First-principles data

MACE-MPA-0 (machine-learned potential) gives the (0001) facet of Fe3Ni2 (No. 166) (4.1 Å thick layer) a surface energy γ of 2.20 J m-2.

PET-OMAD-S+D3(BJ) (machine-learned potential) gives the (100) facet of ordered Ga0.4Al0.6P0.4As0.6 (No. 44) (8.0 Å thick layer) a surface energy γ of 1.09 J m-2.

PBEsol predicts that the (001) facet of bcc iron (No. 229) (4.2 Å thick layer) has a surface energy γ of 2.96 J m-2. Experimentally, Fe (bcc, Im-3m) has a mean surface energy of 2.1 J/m².

PBEsol gives the (11-20) facet of ordered Cd0.8Hg0.2S0.2Se0.8 (No. 160) (6.4 Å thick layer) a surface energy γ of 0.34 J m-2.

MACE-MPA-0 (machine-learned potential) gives the (11-20) surface of NiRu (R-3m) (7.9 Å film) a surface energy γ of 2.50 J m-2.

PBE predicts that the (110) facet of CsCl-type iron rhodium (10.6 Å thick layer) has a surface energy γ of 1.91 J m-2.

PBE predicts that the (100) surface of SnSb (I-4m2) (5.9 Å film) has a surface energy γ of 0.21 J m-2.

WC predicts that the (100) facet of ordered PbS0.5Se0.5 (No. 59) (8.6 Å thick layer) (remark: doubtful: it includes the strain energy of another functional's geometry) has a surface energy γ of 0.36 J m-2.

MEAM (force field) predicts that the (111) facet of CoCu2 (No. 225) (6.4 Å thick layer) (remark: doubtful: the cells may differ in a second way, such as a distortion that only some of them made, so their differences needn't come from the stated change) has a surface energy γ of 0.71 J m-2.

revPBE predicts that the (110) facet of CsCl-type ruthenium aluminide (10.5 Å thick layer) (remark: doubtful: it includes the strain energy of another functional's geometry) has a surface energy γ of 2.08 J m-2.

LDA gives the (11-20) facet of AuCuSn2 (No. 164) (4.3 Å thick layer) (remark: doubtful: it includes the strain energy of another functional's geometry) a surface energy γ of 1.04 J m-2.

PBEsol gives the (11-20) facet of Zr2CSe (No. 166) (3.5 Å thick layer) a surface energy γ of 1.69 J m-2.